DFT results

According to derived from AMSET without the carriers' screening of phonons (r2SCAN's bands fitted to HSE06's, with spin-orbit coupling), and from the phonons' Boltzmann equation (r2SCAN), As2CaZn2 (space group P-3m1) (temperature: 300) has a peak figure of merit with electrons at 600 K for the lattice scaled from 300 K of 0.64.